First-principles data

[PBEsol] AlGa₂N₃ in #44, neutral Ga vacancy defect, 30-atom cell: net spin moment of the cell = 3 μB, largest spin moment on one atom = 0.445 μB
[PBE] Ag4Ga4S6TeSe in P1, Mg substituting for Ga (site 3 of 4), 12.5% Mg (remark: doubtful: the moment doesn't fit the electron count, so bands are partly filled on this k-mesh): net spin moment of the cell = 0.708 μB, largest spin moment on one atom = 0.073 μB
[PBEsol] CdIn₂O₄ in #141, P dopant on an O site, 1 in 16 (remark: doubtful): net spin moment of the cell = 0.256 μB, largest spin moment on one atom = 0.076 μB
[PBEsol] Pb₂ZrGeO₆ in #107, N dopant on an O site (site 3 of 3), 8.33% N: net spin moment of the cell = 0.917 μB
[RPBE] CaCN₂ in #166, neutral Ca vacancy defect, 32-atom cell (remark: doubtful: the moment doesn't fit the electron count, so bands are partly filled on this k-mesh): net spin moment of the cell = 1.44 μB, largest spin moment on one atom = 0.056 μB
[PBEsol] ordered Ba₀.₅Sr₀.₅TiO₃ in #8, neutral O vacancy defect (site 2 of 4), 30-atom cell (remark: doubtful: the moment doesn't fit the electron count, so bands are partly filled on this k-mesh): net spin moment of the cell = 1.304 μB, largest spin moment on one atom = 0.097 μB
[r2SCAN+D3(BJ)-ATM] ordered Ga₁.₅Al₀.₅NP in #8, neutral Al vacancy defect, 32-atom cell: net spin moment of the cell = 1 μB, largest spin moment on one atom = 0.310 μB
[r2SCAN+D4] LaAgO₂ in #194, neutral Ag vacancy defect, 32-atom cell (remark: doubtful: the moment doesn't fit the electron count, so bands are partly filled on this k-mesh): net spin moment of the cell = 0.849 μB, largest spin moment on one atom = 0.111 μB
[PBE+U] Mg₂TiO₄ in #91, F dopant on an O site (next to 3 Mg and 1 Ti), 1 in 16: net spin moment of the cell = 1 μB, largest spin moment on one atom = 0.519 μB
[PBEsol] ordered Hf₀.₅Zr₀.₅O₂ in #12, neutral Zr vacancy defect, 36-atom cell: net spin moment of the cell = 4 μB, largest spin moment on one atom = 0.538 μB
[RPBE] ordered W₀.₅Mo₀.₅SSe in #187, Sb dopant on a W site, 25% Sb (remark: doubtful): net spin moment of the cell = 0.161 μB, largest spin moment on one atom = 0.030 μB
[revPBE+D3(BJ)] ordered In₀.₅Ga₀.₅AlO₃ in #146, neutral Ga vacancy defect, 40-atom cell: net spin moment of the cell = 3 μB, largest spin moment on one atom = 0.470 μB
[LAK] fergusonite YNbO4 in C2/c, neutral Y vacancy, 24-atom cell: net spin moment of the cell = 3 μB, largest spin moment on one atom = 0.494 μB
[PBEsol] CrF₂ in #14, O dopant on a F site, under -1.2% of biaxial strain in the (100) plane, 6.25% O: net spin moment of the cell = 31 μB, largest spin moment on one atom = 3.029 μB
[PBEsol] zinc-blende BP, neutral B vacancy defect, 54-atom cell (remark: doubtful): net spin moment of the cell = 0.183 μB, largest spin moment on one atom = 0.014 μB
[PBE] RbBF₄ in #63, neutral F vacancy defect (site 2 of 2), 36-atom cell: net spin moment of the cell = 1 μB, largest spin moment on one atom = 0.303 μB
[r2SCAN+rVV10] AlGaAs2 in Cm, Hg substituting for Ga (site 3 of 3), 1 in 9 (remark: doubtful): net spin moment of the cell = 0.245 μB, largest spin moment on one atom = 0.034 μB
[r2SCAN+rVV10] CrBr₃ in #148, neutral Cr vacancy defect, 32-atom cell: net spin moment of the cell = 18 μB, largest spin moment on one atom = 3.031 μB
[PBE] YScSi2O7 in C2, Fe substituting for Si, 1 in 6: net spin moment of the cell = 4 μB, largest spin moment on one atom = 2.704 μB
[PBE+D3(BJ)] InGa₃Al₂N₆ in #156, neutral interstitial N, 36-atom cell: net spin moment of the cell = 1 μB, largest spin moment on one atom = 0.223 μB
[PBE+D3(BJ)] InAlS₃ in #155, Ge dopant on an In site, 1 in 6 (remark: doubtful): net spin moment of the cell = 0.249 μB, largest spin moment on one atom = 0.043 μB
[PBE] CsLiSO4 in P63, neutral S vacancy, 28-atom cell: net spin moment of the cell = 6 μB, largest spin moment on one atom = 1.252 μB
[PBE] ordered Rb₀.₅Na₀.₅HO in #6, F dopant on an O site (5-fold site), under +1% of biaxial strain in the (001) plane (on the ordered crystal's own axes), 12.5% F (remark: doubtful): net spin moment of the cell = 0.112 μB, largest spin moment on one atom = 0.003 μB
[WC] CoAl₂O₄ spinel, neutral Al antisite on the Co site, 56-atom cell (remark: doubtful: the moment doesn't fit the electron count, so bands are partly filled on this k-mesh): net spin moment of the cell = 2.993 μB, largest spin moment on one atom = 2.490 μB